{"formula": "amorphous silicon oxycarbide with 9% C and no H (modelled as Si42C10O64)", "case": "one H2 molecule, at one cell's bottleneck, in a ring of 9 Si and 9 O atoms, centred 2.41 Å from the nearest atom of the undisturbed glass, closest contact H to O 2.11 Å", "xc": "PBE0-D3(BJ) on r2SCAN+rVV10 geometries", "remark": "not checked against measurements; the glass is a bond-switching model", "barrier to permeation (highest point of the easiest path through the glass, relative to the free gas) [eV]": 0.05, "barrier to diffusion (highest point of the easiest path through the glass, relative to the lowest site) [eV]": 0.20}
{"formula": "gaseous GaF3(PMe3)", "case": "name: trifluoro(trimethylphosphine)gallium", "xc": "binary-encounter-Bethe (BEB) theory on Hartree-Fock orbitals with an ωB97M-V threshold", "remark": "not checked against measurements", "total electron-impact ionization cross section at 12 eV [Å²]": 0.132, "total electron-impact ionization cross section at 15 eV [Å²]": 0.507, "total electron-impact ionization cross section at 20 eV [Å²]": 3.09, "total electron-impact ionization cross section at 30 eV [Å²]": 8.24, "total electron-impact ionization cross section at 50 eV [Å²]": 13.5, "total electron-impact ionization cross section at 70 eV [Å²]": 15.2}
{"formula": "CH3CH2OH(ads) → CH3CHOH(ads) + H(ads) on Rh(111) at a Cl precoverage of 6.0 nm⁻²", "case": "slab cell with a surface area of 1.01 nm²", "xc": "harmonic transition-state theory on rev-vdW-DF2", "remark": "this method missed its lab check on clean surfaces' barriers; any barrier to entering the layer is left out", "log10 of the reaction probability per collision from the gas (300 °C, if the layer doesn't block it)": -3.5}
{"formula": "the reaction Ir(hfac)(CO)2* + O* → Ir(CO)2* + CF3C(O)2CHC(CF3)O* on Ir(111)", "case": "hfac: hexafluoroacetylacetonate", "xc": "r2SCAN+rVV10//rev-vdW-DF2", "remark": "the same calculation in rev-vdW-DF2 missed its lab check; only an estimate, as no saddle converged", "activation barrier from the separately adsorbed reactants [eV]": 2.26}
{"formula": "F at an interstitial site in amorphous In-Ga-Zn oxide (In:Ga:Zn = 1:3:2 at. ratio)", "case": "site where it relaxes to a fluoride ion in the -1 charge state, F coordinated to Zn (1.96 Å) and Ga (1.98 Å), Fermi level at the CBM, relative to ½F2", "xc": "HISS", "remark": "a learned potential made the glass; not checked against measurements; one site in one model", "formation energy (charge -1) [eV]": -4.10}
{"formula": "CoI2 (cobalt diiodide)", "sg": "C2/m", "xc": "r2SCAN+rVV10//rev-vdW-DF2", "remark": "open d shells are described poorly without a U; on a k-mesh that can miss the band edges", "calculated band gap [eV]": 0.39}
{"formula": "unsupported (101) nanosheet comprising 8 cationic layers of orthorhombic Pca21-HfO2", "case": "c as polar axis, peroxo groups on both surfaces from 1 additional O per 36 Å² on each", "xc": "one-shot HSE06 on r2SCAN+rVV10 orbitals and geometries", "remark": "not checked against measurements", "energy of the crystal that it was cut from relative to the bulk monoclinic (P21/c) phase [meV per cation]": 71.9}
{"formula": "Si3N4 (amorphous, 4.3 NH2 + 4.3 NH per nm²)", "case": "surface Si atom (bonded to 3 N, and to O of the adsorbate; 2.2 Å below the adsorbate-free surface's top heavy atom) beside reacted MeCHO (inserted into a surface Si-N bond), surface concentration Γ = 0.86 nm⁻²", "xc": "HSE06 ΔSCF on r2SCAN+rVV10 geometries", "remark": "its lab check passed, but had no case like this; one small patch, and a learned potential made the glass; the surface is metastable, as it has a lower form; other products may be lower", "core-level Si 2p3/2 binding energy (from the vacuum level of the adsorbate-free surface, calibrated to one measured line) [eV]": 105.26, "core-level Si 2p3/2 binding-energy shift (relative to the substrate's own line) [eV]": 0.00}
{"formula": "H2O on hydroxylated monoclinic ZrO2(-111) with 4.5 bridging OH per nm²", "case": "molecularly adsorbed at 0.75 per nm²", "xc": "r2SCAN+rVV10", "remark": "a bond of the surface opens", "deformation energy of the surface [eV]": 0.39, "deformation energy of the adsorbate [eV]": 0.14, "interaction energy of the deformed adsorbate and surface [eV]": -1.76, "nonlocal dispersion term of the adsorption energy [eV]": -0.11, "zero-point energy change on adsorption [eV]": 0.10, "highest harmonic wavenumber of the adsorbate [cm-1]": 3792}
{"formula": "tetragonal (P42/nmc) HfO2 with uncompensated O vacancies on 1.56% of the O sites", "case": "lattice-matched to the (111) plane of the polar phase at 0% biaxial strain, in its own lowest-energy orientation, Hf32O63 supercell", "xc": "HSE06 on r2SCAN+rVV10 geometries", "remark": "the same calculation in r2SCAN+rVV10 missed its lab check", "energy relative to the polar Pca21 film [meV per formula unit]": 74.0}
{"formula": "C at the asymmetric 35.4° grain boundary (1 -4 1)/(-11 -4 5) (Σ27) in fcc Cu", "case": "lowest arrangement found, 2.46 solute atoms per nm²", "xc": "LAK + Landauer transport", "remark": "the same calculation in r2SCAN missed its lab check on pure metals' clean boundaries; the solute changed the boundary's structure", "specific resistance added to the clean boundary's [fΩ m²]": 0.185, "specific resistance [fΩ m²]": 0.356, "mean electron reflection probability [%]": 28.6, "Landauer conductance per area [×10¹⁵ S/m²]": 0.8053}
{"formula": "the gas-phase reaction Al(tBu)3 → AlH(tBu)2 + Me2C=CH2", "xc": "transition-state theory on ωB97M(2)//PBE0-D3(BJ)", "remark": "not checked against measurements", "log10 of the high-pressure rate constant in s⁻¹ (200 °C)": -1.6, "log10 of the high-pressure rate constant in s⁻¹ (300 °C)": 1.0, "log10 of the high-pressure rate constant in s⁻¹ (400 °C)": 2.8}